DFT results

Crystal & Space group & Case & Theory & Remark & Result \\
\hline
α-quartz SiO2 & P3221 & vacancy of O, net spin 0 μB at charge 0 and 1 μB at charge -1 & DD-r²SCAN & the same atoms are lower as another defect; from an extrapolated curve; such values missed their lab check & relaxation energy in charge state -1, from the equilibrium geometry of charge state 0 1.98 eV; dimensionless Huang–Rhys coupling constant S for the defect relaxing in charge state -1 from its charge 0 geometry 60 \\
Sc at the Σ7 (21-30)[0001] symmetric tilt grain boundary in hcp Ru & - & 1.64 solute atoms per nm² & DFT (r2SCAN) & this method missed its lab check & lowest segregation energy E_seg,min with respect to the most stable solute site in bulk Ru (negative if bound) -2.06 eV \\
gaseous GaH2Cl & - & name: chlorodihydridogallium & PBE0-D3(BJ)//ωB97X-D3(BJ) & not checked against measurements & adiabatic ionization energy (AIE) 10.50 eV; vertical electron affinity EA_v 0.28 eV; adiabatic electron affinity EA_ad 0.76 eV; vertical detachment energy (VDE) of the anion 1.70 eV \\
amorphous In-Zn oxide (In:Zn = 1:1) & - & In atom (bonded to 6 O; 3.42 Å from the defect) at an O vacancy (charge 0; the missing O was bonded to 2 In and 1 Zn; nearest metals Zn at 1.7 Å, In at 1.7 Å, In at 2.1 Å, In at 3.2 Å and In at 3.4 Å) & DFT (r2SCAN) & not checked against measurements; a learned potential made the glass; with the core hole its sign may differ & In 1s XPS binding energy shift (initial-state approximation) referenced to the mean of all In sites in the defect-free film 0.07 eV; ΔE_B(In 1s, initial state) with respect to the same site in the defect-free cell -0.07 eV \\